Computed values

compound & space group & case & functional & remark & result \\
\hline
monoclinic zirconium dioxide & P2$_1$/c, no. 14 & Nb replacing Zr (NbZr), charge -1, spin 1, about C1 symmetry, nucleus: O with 3 Zr at 2.14 to 2.23 Å and 1 Nb at 2.23 Å, 2.23 Å from the atom with the most spin & r²SCAN on HSE06 geometries & - & quadrupolar coupling constant χ of oxygen-17 -0.72 MHz; site spin magnetisation (Voronoi-cell integration) 0.060 electrons \\
acetic acid adsorbed on β-Si3N4(0001) with 6.0 Si-H and 6.0 NH per nm² & - & undissociated, 0.67 molecules/nm² & r²SCAN+rVV10 & not checked against measurements & adsorption energy (negative if bound) -0.56 eV \\
cubic IrAl & Pm-3m, no. 221 & Pd replacing Al (PdAl) & DFT-r2SCAN & not checked against measurements; the ideal crystal is unstable in this method; may not be converged with the cell's size & Pd impurity formation energy, referenced to bulk Pd and bulk Al 2.22 eV \\
α-cristobalite SiO2(101) with 4.9 single silanols per nm² & - & band of the Si-O stretch of OH bonded to Si (mixed with the bend of OH bonded to Si; motion of the slab's own bonds; the higher in wavenumber of 2 such; one mode per cell) at the reacting site after the step O-SiMe3* + MoO2Cl2 → O-MoO2Cl* + SiMe3Cl (earlier: SiMe3(NMe2) binds at O-H and loses NMe2 as HNMe2), 1.6 nm² cell & rev-vdW-DF2 & not checked against measurements; the product may have lower forms & IR intensity per cell with the field normal to the surface 1.7 km/mol \\
the reaction TiCpCl3(g) + 2 SiH3CH3(g) → TiSi2(s) + CpH(g) + 2 CH4(g) + 3 HCl(g) & - & - & ωB97M(2) with measured sublimation enthalpies and rev-vdW-DF2's formation energy of the solid & the same calculation in ωB97M-V missed its lab check & heat of reaction at 298 K (ΔH) 2.04 eV \\
a-InGaZnO (In:Ga:Zn = 3:1:1) & - & defect-free, melt-quenched sample 7 & HSE06 ΔSCF on r²SCAN geometries & such values missed their lab check; a learned potential made the glass & change in the mean O 1s − In 3d binding energy difference relative to crystalline In$_2$O$_3$ 0.00 eV; change in the site-averaged binding-energy spacing ΔE$_B$(O 1s − Ga 2p) on going from crystalline β-Ga$_2$O$_3$ to the sample -0.32 eV; change in the mean O 1s − Zn 2p binding energy difference relative to crystalline ZnO -0.48 eV \\
supported Mg_3 cluster on bare RuO$_2$(110) & - & lowest-energy 2D structure, lying flat & DFT-PBEsol & the slab's magnetism may be an artefact & shortest Mg-Mg distance in the cluster 3.16 Å; d$_{min}$(O_surf) 2.00 Å; m$_s$ of the cluster (Hirshfeld, net) 0.0 μ_B; cluster/support interaction energy with the isolated cluster kept at its adsorbed geometry (positive for attraction) 8.70 eV \\
clean Pt(111) surface & - & N atom (in FN; bonded to F, and to Pt of the surface) of reacted NF3 (split into FN (on Pt) and 2 × F (on Pt)), adsorbate coverage of 0.94 per nm² & PBEsol ΔSCF on r²SCAN+rVV10 geometries & not checked against measurements; other products may be lower & N 1s BE shift from N with 3 bonded F neighbors in NF$_3$ vapor (WF of the adsorbate-free surface added) -9.80 eV \\
amorphous In-Ga mixed oxide with a molar In-to-Ga ratio of 1:2 & - & O atom (bonded to 3 Ga; 3.78 Å from the defect) at interstitial H (charge -1; as a hydroxyl; nearest metals Ga at 2.4 Å, In at 2.8 Å, Ga at 2.9 Å, Ga at 3.1 Å and Ga at 3.4 Å) & DFT-r2SCAN & such values missed their lab check; a learned potential made the glass; metals trap two of the electrons, and in HSE06 such forms are almost never as stable as charge +1 & ¹⁷O QCC (C_Q) 5.40 MHz; quadrupole asymmetry parameter η 0.51 \\
wurtzite ZnS alloyed with Mg at 33.3% of the cation sites & - & zero external stress, single Zn$_{32}$Mg$_{16}$S$_{48}$ SQS cell, lowest-lying free (unconstrained) switching path found, 48-f.u. cell & DFT-r2SCAN & not checked against measurements & activation barrier for ferroelectric switching 68.1 meV per formula unit \\
amorphous InGaZnO4 & - & reaction Zn-O + CH3OH → Zn-OCH3 + H-O of one molecule with one Zn-O bond, at one 1.97 Å bond picked for a low transition state, with the attacked Zn bonded to 4 O, and the leaving O to 2 Zn and 2 In at angles of 84°, 113° and 166° to the bond & r²SCAN+rVV10 & a learned potential made the glass & theoretical Γ-point band gap of the cell before the molecule is introduced 1.43 eV; theoretical zone-center band gap of the supercell with the intact molecule next to the reaction site 1.41 eV; theoretical band gap E$_g$ of the simulation cell (Γ point, product) 1.47 eV \\
β-gallium(III) oxide & C2/m, no. 12 & Li–Fe defect pair (LiGa–FeGa), global-minimum configuration found for each charge state & DFT-HSE06 & not checked against measurements & relaxation volume in charge state 0 -0.2 Å³ \\
O vacancy close to the Si(001)/Al$_2$O$_3$ interface & - & 2.8 Å into the amorphous Al2O3 from interface 1, the upper (001) face of Si against Al2O3, total charge +1, reaction: H in the O vacancy → the vacancy + H on a nearby anion & DFT-r2SCAN & one path at one site in one model; not checked against measurements & forward barrier height 3.32 eV; backward barrier 0.75 eV; ΔE = E$_{final}$ − E$_{initial}$ 2.57 eV \\
the reaction Ta(CH3)3Cl2* → Ta(CH3)3Cl* + Cl* on Al-terminated Al3Ta(110) precovered with 17.2 H per nm² & - & 1.4 nm² cell & harmonic transition-state theory on RPBE//rev-vdW-DF2 & the barrier may be too high, as the path starts above the reactants' lowest state; the surface itself rearranges; the layer rearranges into a higher form than its reference, and a lower one may exist; the search may have missed a lower arrangement of the layer; may include a further rebuilding of the surface; any barrier to entering the layer is left out; may be too fast, as any rise to the separated fragments isn't counted & log10 of the reactive sticking coefficient at 300 °C, neglecting site blocking by the layer -18.5 \\
amorphous SnO2 & - & reaction Sn-O + H2 → Sn-H + H-O of one molecule with one Sn-O bond, lowest found in a search over such bonds & PBE0-D3(BJ) on r²SCAN+rVV10 geometries & barely checked against measurements; a learned potential made the glass; probably about 0.2 eV too low, to judge by coupled cluster on molecules; the search is unsure in glasses with a metal; reducing the cations instead may be far more favourable; the attacked bond doesn't fully break; the H passes by way of another atom & ΔE‡ (relative to the separated gas molecule and glass) 0.32 eV \\
perovskite SrZrO$_3$ with 2 substitutional Y_Sr and 1 V_Sr in 8 formula units & - & minimum-energy configuration among those sampled, fully optimized, Pm symmetry, a ≤ b ≤ c in pseudocubic notation, monodomain, clamped-cell response at 0 K & r²SCAN+rVV10 with PBEsol's Born charges and ε∞ & not checked against measurements & large-signal ε$_r$ (E ∥ a, ±1 MV/cm) 31.7; dielectric polarisation induced along a by a 1 MV cm⁻¹ field in the lower-permittivity sense 2.71 μC/cm2; ESD at 1 MV/cm along a (stiffer bias polarity) 1.37 J/cm³; a-axis polarisation induced by a field of 1 MV/cm in the more polarisable sense 2.72 μC/cm2; stored energy density at 1 MV/cm along a (softer field polarity) 1.35 J/cm³ \\
a-InGaZnO (In:Ga:Zn = 1:1:2) & - & O atom (bonded to 1 In, 1 Ga and 1 Zn; 2.74 Å from the defect) at an O vacancy holding two H (charge 0; as two H on metals; the missing O was bonded to 1 Ga and 2 Zn; nearest metals Ga at 1.9 Å, Zn at 1.9 Å, Zn at 2.1 Å, Zn at 3.1 Å and Ga at 3.3 Å) & DFT-r2SCAN & not checked against measurements; a learned potential made the glass; with the core hole its sign may differ & O 1s binding energy shift in the initial-state approximation, relative to the O mean in the pristine film 0.14 eV; O 1s BE shift (initial state only, same atom, defective minus pristine) -0.08 eV \\
Sb_Ge-doped rutile-type GeO$_2$ (P42/mnm) at 6.25% Ge-site occupancy (2.2×10^21 cm^-3) & - & periodic neutral impurities, r2SCAN lattice of the undoped host, spin-orbit coupling neglected & TASK on r²SCAN geometries & not checked against measurements & Ω$_{cell}$ × rms electron–dopant matrix element M$_{kk}$′ for k and k′ 0.90 Å⁻¹ apart at 1.89 eV from the band edge 110 eV Å³ \\
bare Ni(111) & - & ordered monolayer of the carboxylic acid C13H10O2 (R-COOH → RCOO* + ½ H2, R = biphenyl-4-yl), 3.21 molecules per nm², 1 per cell & optB88-vdW on rev-vdW-DF2 geometries & not checked against measurements; noisy by about 0.05 eV & WF of the uncoated surface 5.39 eV \\
reactant complex of the gas-phase oxidative addition MoHCp(CO)2 + SiH2Cl2 → MoH(SiH2Cl)CpCl(CO)2 & - & spin singlet & ωB97X-D3(BJ) & - & ΔS with respect to the free reactants at 298 K and 1 bar -187.5 J/(mol K); length of the additional Mo-H bond between the two reactants 1.73 Å; Mo–H Mayer BO (additional inter-reactant bond) 0.54; length of the additional C-H bond between the two reactants 1.94 Å; C–H Mayer BO (additional inter-reactant bond) 0.13; length of the additional H-Si bond between the two reactants 1.82 Å \\
amorphous In-Zn mixed oxide with a molar In-to-Zn ratio of 1:1 & - & In atom (bonded to 6 O; 2.64 Å from the defect) at interstitial H (charge +1; as a hydroxyl; nearest metals Zn at 2.5 Å, Zn at 2.6 Å, Zn at 2.6 Å, In at 2.6 Å and In at 2.8 Å) & DFT-r2SCAN & not checked against measurements; a learned potential made the glass; without the cell's charged background, about 0.2 eV higher per unit of positive charge; with the core hole its sign may differ & In 1s binding energy shift in the initial-state approximation, relative to the In mean in the pristine film -0.03 eV; In 1s BE shift (initial state only, same atom, defective minus pristine) -0.12 eV \\
atomic H adsorbed on Si-terminated Mo3Si(110) precovered with 8.9 F per nm² & - & 1.35 nm² cell & rev-vdW-DF2 & this method missed its lab check on clean surfaces; the surface itself rearranges & ΔE$_f$ (vs. H$_2$(g)) -0.28 eV; coverage-induced change in adsorption energy from the clean surface (positive if weaker) -0.19 eV \\
(2×1) Si$_{0.5}$Ge$_{0.5}$(100) with one fluorine atom chemisorbed on each atom of the surface dimers & - & etch step (*Ge)(*Si)GeF2 + F2(g) → (*Si)GeF3 + *GeF (F2 breaking the Ge-Ge back bond; once the site has reacted with 1 F2), Ge site (starting bonds F 1.72, F 1.78, Si 2.40, Ge 2.43 Å) whose 2.43 Å bond is broken, cell area 1.22 nm² & RPBE//r²SCAN+rVV10 & not checked against measurements; one random arrangement of the alloy & reaction energy from separated reactants to product -4.87 eV; reaction energy ΔE at the best site identified (product minus isolated reactants) -5.13 eV \\
cubic NbN (niobium mononitride) & Fm-3m, no. 225 & tensile loading in the [210] direction, uniaxial stress state & DFT-r2SCAN & not checked against measurements; in r2SCAN the structure is unstable, or nearly so, even before it's strained; earlier instabilities weren't tested & engineering strain corresponding to the ideal tensile strength 6.2 % \\
clean anatase TiO$_2$(101) & - & C atom (bonded to 2 H, C and S) of intact adsorbed EtSH, adsorbate coverage of 0.86 per nm² & PBEsol ΔSCF on r²SCAN+rVV10 geometries & its lab check passed, but had no case like this & C 1s core ionization energy (relative to the vacuum level of the surface with no adsorbate, calibrated using one experimental peak) 291.00 eV \\
reaction Rh(C2H4)2(acac)* → Rh(C2H4)(acac)* + C2H4* on Rh(111) precovered with 23.5 B per nm² & - & 1.57 nm² cell, acac: acetylacetonate & RPBE//rev-vdW-DF2 & the layer has a lower arrangement that the search missed; the surface itself rearranges; the search may have missed a lower arrangement of the layer; it binds differently on the clean surface; the clean surface's value is doubtful & ΔΔE_TS (covered − clean, each vs. gas phase) -0.75 eV \\
Pd diffusion along the coincident-site Cu(111)/TaN(0001) heterointerface (N-terminated, WC-type TaN) & - & coincidence-site match of 4:3 surface cells, θ = 30°, TaN strain -0.6%, -0.6% & RPBE & the same calculation in r2SCAN missed its lab check; an idealized interface & diffusion activation energy along [-101], including any defect formation 1.06 eV; diffusion activation energy along [1-21], including any defect formation 1.06 eV; activation energy in the easiest direction minus the bulk value -0.76 eV; activation energy in the easiest direction minus the bulk value, plus the segregation energy -0.80 eV \\
hydroxylated α-Al2O3(0001), with 15.3 bridging OH per nm² & - & band of the bend of CH bonded to two C (mixed with the C-C stretch of CH bonded to two C; the 2nd highest in wavenumber of 9 such; one mode per cell) at the reacting site after the step O-H* + SiPh(OMe)3 → O-SiPh(OMe)2* + MeOH, 1.4 nm² cell & r²SCAN+rVV10 & such values missed their lab check in r2SCAN+rVV10; the product may have lower forms & harmonic vibrational wavenumber ν̃ 1454 cm-1 \\
reaction Ni(EtCp)2* → Ni(EtCp)* + (EtCp)* on Ni/Si-terminated NiSi(111) precovered with 3.9 I per nm² & - & A = 1.54 nm² & harmonic transition-state theory on optB88-vdW//rev-vdW-DF2 & the same calculation in rev-vdW-DF2 missed its lab check on clean surfaces' barriers; the barrier may be too high, as the path starts above the reactants' lowest state; any barrier to entering the layer is left out; may be too fast, as any rise to the separated fragments isn't counted & log10 of the reactive sticking coefficient at 300 °C, neglecting site blocking by the layer -3.4 \\
tetragonal STO & - & Cu replacing Ti (CuTi), spin state with total moment 2 μB for defect charge -1 and 1 μB for defect charge -2 & DFT-HSE06 & depends on the cell's size; may include a distortion of the host itself; such values missed their lab check & luminescence band width at 0 K for capture of an electron by the defect with charge -1 0.52 eV \\
cubic MgO (magnesia) & Fm-3m, no. 225 & Tc replacing Mg (TcMg), charge 0, spin 1/2, about D4h symmetry, nucleus: Mg with 6 O at 2.09 to 2.12 Å, 2.99 Å from the atom with the most spin, mean of 4 alike & PBEsol on HSE06 geometries & - & C$_Q$(²⁵Mg) 0.88 MHz; site spin magnetisation (Voronoi-cell integration) 0.005 electrons \\
ruthenium interstitial in amorphous Sc$_2$O$_3$ & - & defect charge +4, E$_F$ at mid-gap, mean over cells (lowest-energy site in each) & DFT-r2SCAN & not checked against measurements; a learned potential made the glass & incorporation energy with respect to bulk Ru 3.76 eV; formation energy with μ_Ru set to the energy of an isolated Ru atom -2.51 eV \\